Calculated properties

r²SCAN+rVV10 predicts that Ti2SnS5 in C2/m has a ΔHf of -1.22 eV per atom.